compound & space group & method & result \\
\hline
AlSe2 & C2/m & r2SCAN+rVV10 & in-plane conduction-band effective mass 0.40 m₀; conduction-band density-of-states effective mass 0.53 m₀; effective density of states in the conduction band at 300 K 9.8e+18 cm⁻³; energy difference between the first and second conduction bands 1.09 eV; hole effective mass 0.54 m₀; in-plane hole mass 0.38 m₀ \\
RbO$_{8}$F$_{6}$ & P$\bar{1}$, no. 2 & r2SCAN+rVV10 & in-plane conduction-band effective mass 3.8 m₀; conduction-band density-of-states effective mass 6.2 m₀; effective density of states in the conduction band at 300 K 3.8e+20 cm⁻³; CB1–CB2 separation within the CBM spin channel 0.01 eV; valence band DOS mass 27 m₀; effective density of states in the valence band at 300 K 3.6e+21 cm⁻³ \\
Co$_{2}$NiO$_{6}$ & C2/m, no. 12 & r2SCAN+U+rVV10 & in-plane conduction-band effective mass 4.5 m₀; conduction-band density-of-states effective mass 9.3 m₀; effective density of states in the conduction band at 300 K 7.1e+20 cm⁻³; CB1–CB2 separation within the CBM spin channel 0.05 eV; hole effective mass 2.3 m₀; in-plane hole mass 2.6 m₀ \\
Hg3VS2F6 & C2/m & r2SCAN+U+rVV10 & in-plane conduction-band effective mass 5.6 m₀; conduction-band density-of-states effective mass 4.9 m₀; effective density of states in the conduction band at 300 K 2.7e+20 cm⁻³; CB1–CB2 separation within the CBM spin channel 0.02 eV; E$_{CBM}$(opposite spin) − E$_{CBM}$ 0.66 eV; hole effective mass 5.0 m₀ \\
MnSbS2Cl & C2/m & DFT (r2SCAN) & in-plane conduction-band effective mass 0.37 m₀; conduction-band density-of-states effective mass 1.0 m₀; effective density of states in the conduction band at 300 K 2.6e+19 cm⁻³; CB1–CB2 separation within the CBM spin channel 0.29 eV; hole effective mass 0.84 m₀; in-plane hole mass 1.2 m₀ \\
NaAs2S3 & Cm & r2SCAN+rVV10 & in-plane conduction-band effective mass 5.0 m₀; conduction-band density-of-states effective mass 2.7 m₀; effective density of states in the conduction band at 300 K 1.1e+20 cm⁻³; energy difference between the first and second conduction bands 0.38 eV; hole effective mass 1.6 m₀; in-plane hole mass 2.0 m₀ \\
ordered ScI$_{1.5}$Br$_{0.5}$ & C2/m, no. 12 & r2SCAN+rVV10 & in-plane conduction-band effective mass 1.4 m₀; conduction-band density-of-states effective mass 3.9 m₀; effective density of states in the conduction band at 300 K 1.9e+20 cm⁻³; CB1–CB2 separation within the CBM spin channel 0.06 eV; E$_{CBM}$(opposite spin) − E$_{CBM}$ 0.08 eV; hole effective mass 2.2 m₀ \\
C$_{2}$H$_{9}$NO$_{6}$P$_{2}$ & P$\bar{1}$, no. 2 & r2SCAN+rVV10 & in-plane conduction-band effective mass 0.75 m₀; conduction-band density-of-states effective mass 0.77 m₀; effective density of states in the conduction band at 300 K 1.7e+19 cm⁻³; energy difference between the first and second conduction bands 0.64 eV; hole effective mass 3.4 m₀; in-plane hole mass 2.6 m₀ \\
ZrSeS & Pmn2$_{1}$, no. 31 & r2SCAN+rVV10 & in-plane conduction-band effective mass 0.65 m₀; conduction-band density-of-states effective mass 3.0 m₀; effective density of states in the conduction band at 300 K 1.3e+20 cm⁻³; energy difference between the first and second conduction bands 0.00 eV; hole effective mass 0.64 m₀; in-plane hole mass 0.79 m₀ \\
Pd(SO$_{4}$)$_{2}$·2H$_{2}$O & P2$_{1}$/c, no. 14 & r2SCAN+rVV10 & in-plane conduction-band effective mass 13 m₀; conduction-band density-of-states effective mass 16 m₀; effective density of states in the conduction band at 300 K 1.5e+21 cm⁻³; energy difference between the first and second conduction bands 0.00 eV; hole effective mass 18 m₀; in-plane hole mass 19 m₀ \\
InAsSe$_{3}$ & Cmc2$_{1}$, no. 36 & r2SCAN+rVV10 & in-plane conduction-band effective mass 0.24 m₀; conduction-band density-of-states effective mass 0.44 m₀; effective density of states in the conduction band at 300 K 7.3e+18 cm⁻³; energy difference between the first and second conduction bands 0.10 eV; hole effective mass 0.59 m₀; in-plane hole mass 0.42 m₀ \\
In$_{2}$S$_{3}$ & C2/m, no. 12 & r2SCAN+rVV10 & in-plane conduction-band effective mass 0.22 m₀; conduction-band density-of-states effective mass 0.21 m₀; effective density of states in the conduction band at 300 K 2.5e+18 cm⁻³; energy difference between the first and second conduction bands 0.75 eV; hole effective mass 1.7 m₀; in-plane hole mass 1.5 m₀ \\
C14H13NO6Zn & P-1 & r2SCAN+rVV10 & in-plane conduction-band effective mass 7.1 m₀; conduction-band density-of-states effective mass 7.8 m₀; effective density of states in the conduction band at 300 K 5.4e+20 cm⁻³; energy difference between the first and second conduction bands 0.14 eV; hole effective mass 12 m₀; in-plane hole mass 11 m₀ \\
InTeCl & P21/c & r2SCAN+rVV10 & in-plane conduction-band effective mass 1.1 m₀; conduction-band density-of-states effective mass 2.6 m₀; effective density of states in the conduction band at 300 K 1e+20 cm⁻³; energy difference between the first and second conduction bands 0.00 eV; hole effective mass 1.2 m₀; in-plane hole mass 0.81 m₀ \\
Ge$_{4}$Se$_{9}$ & Pca2$_{1}$, no. 29 & r2SCAN+rVV10 & in-plane conduction-band effective mass 0.73 m₀; conduction-band density-of-states effective mass 1.1 m₀; effective density of states in the conduction band at 300 K 2.7e+19 cm⁻³; energy difference between the first and second conduction bands 0.03 eV; hole effective mass 1.7 m₀; in-plane hole mass 1.2 m₀ \\
PbLiKO$_{2}$ & C2/m, no. 12 & r2SCAN+rVV10 & in-plane conduction-band effective mass 0.76 m₀; conduction-band density-of-states effective mass 1.1 m₀; effective density of states in the conduction band at 300 K 2.9e+19 cm⁻³; energy difference between the first and second conduction bands 0.86 eV; hole effective mass 2.5 m₀; in-plane hole mass 4.1 m₀ \\
SeOF & P1, no. 1 & r2SCAN+rVV10 & in-plane conduction-band effective mass 1.1 m₀; conduction-band density-of-states effective mass 2.1 m₀; effective density of states in the conduction band at 300 K 7.4e+19 cm⁻³; energy difference between the first and second conduction bands 1.80 eV; hole effective mass 1.9 m₀; in-plane hole mass 1.3 m₀ \\
Ta3TeBr7 & Cm & r2SCAN+rVV10 & in-plane conduction-band effective mass 3.4 m₀; conduction-band density-of-states effective mass 2.7 m₀; effective density of states in the conduction band at 300 K 1.1e+20 cm⁻³; energy difference between the first and second conduction bands 0.99 eV; hole effective mass 7.4 m₀; in-plane hole mass 6.5 m₀ \\
In$_{2}$ZnTeS$_{3}$ & P2/m, no. 10 & r2SCAN+rVV10 & in-plane conduction-band effective mass 0.24 m₀; conduction-band density-of-states effective mass 0.23 m₀; effective density of states in the conduction band at 300 K 2.8e+18 cm⁻³; energy difference between the first and second conduction bands 0.09 eV; hole effective mass 0.49 m₀; in-plane hole mass 0.32 m₀ \\
CaAtCl & C2/m, no. 12 & r2SCAN+rVV10 & in-plane conduction-band effective mass 0.95 m₀; conduction-band density-of-states effective mass 2.7 m₀; effective density of states in the conduction band at 300 K 1.1e+20 cm⁻³; energy difference between the first and second conduction bands 0.01 eV; hole effective mass 1.0 m₀; in-plane hole mass 0.70 m₀ \\
RbMgAsS3 & P21/m & r2SCAN+rVV10 & in-plane conduction-band effective mass 0.32 m₀; conduction-band density-of-states effective mass 1.5 m₀; effective density of states in the conduction band at 300 K 4.6e+19 cm⁻³; energy difference between the first and second conduction bands 0.90 eV; hole effective mass 1.2 m₀; in-plane hole mass 0.86 m₀ \\
VMnI$_{4}$ & P2/m, no. 10 & r2SCAN+U+rVV10 & in-plane conduction-band effective mass 1.2 m₀; conduction-band density-of-states effective mass 5.0 m₀; effective density of states in the conduction band at 300 K 2.8e+20 cm⁻³; CB1–CB2 separation within the CBM spin channel 0.05 eV; hole effective mass 4.0 m₀; in-plane hole mass 2.9 m₀ \\
HgS & Pmmn, no. 59 & r2SCAN+rVV10 & in-plane conduction-band effective mass 0.088 m₀; conduction-band density-of-states effective mass 0.10 m₀; effective density of states in the conduction band at 300 K 7.9e+17 cm⁻³; energy difference between the first and second conduction bands 1.45 eV; hole effective mass 0.31 m₀; in-plane hole mass 0.22 m₀ \\
BaSnI4 & C2/m & r2SCAN+rVV10 & in-plane conduction-band effective mass 0.38 m₀; conduction-band density-of-states effective mass 0.68 m₀; effective density of states in the conduction band at 300 K 1.4e+19 cm⁻³; energy difference between the first and second conduction bands 0.82 eV; hole effective mass 1.1 m₀; in-plane hole mass 0.96 m₀ \\